Computed values

With r²SCAN with semicore states, we obtain for an O atom (bonded to 2 Ga and 2 Zn at 1.93 to 2.13 Å) in InGaZnO4 in the amorphous state (defect-free, quenched sample 4) (remark: such values missed their lab check; a learned potential made the glass) an oxygen-17 quadrupolar coupling C_Q of 2.81 MHz.